First-principles data

| Compound | Space group | Case | Functional | Remark | ΔHf [eV atom⁻¹] |
|---|---|---|---|---|---|
| Hf3ScSb2 | P-4m2 | - | r2SCAN meta-GGA | - | -0.48 |
| Au2ZnSiS4 | I-4 | - | WC | - | -0.39 |
| Mg3Sn2S2Te3 | R3m | - | r2SCAN meta-GGA | - | -0.79 |
| Ti2MoRh | Fm-3m | - | PET-OMat-S (machine-learned potential) | - | -0.51 |
| Ir5Sn2 | P4/mmm | - | MACE-MPA-0 (machine-learned potential) | - | 0.18 |
| Hf4SnSe8Te2 | P3m1 | - | DFT-LDA | doubtful: it includes the strain energy of another functional's geometry | -1.04 |
| Rh5Ni | Cmmm | - | BEEF-vdW | - | 0.03 |
| ordered Sb2S1.5Te1.5 | Cm | - | PET-OMat-S+D3(BJ) (machine-learned potential) | - | -0.20 |
| Hf2VPt | P4/mmm | - | PET-OMAD-S (machine-learned potential) | - | -0.52 |
| ordered Nb0.8Ta0.2C | I4/m | - | HSE06 hybrid DFT | doubtful: it includes the strain energy of another functional's geometry | -0.70 |
| alpha-cadmium indium selenide | - | - | DFT (PBEsol) | - | -0.53 |
| Ta2Ni3PdAu2 | Ibam | Ibam ordering, 25% unlike pairs | r2SCAN meta-GGA | - | -0.20 |